Computed values

[HSE06 on r2SCAN geometries] low-density amorphous InGaZnO₄ (4.75 g/cm³), Ga atom (bonded to 4 O at 1.81 to 1.90 Å) (the lower in coupling of 2 such), pristine, quenched model 1 (remark: such values missed their lab check; a learned potential made the glass): quadrupole coupling C_Q of ⁷¹Ga = -19.1 MHz